First-principles data

formula & symmetry & system & method & magnetic moment [μB/atom] \\
\hline
ScZrRuCo & F-43m & on the lattice of ScZrRuIr & HSE06 hybrid DFT & 0.15 \\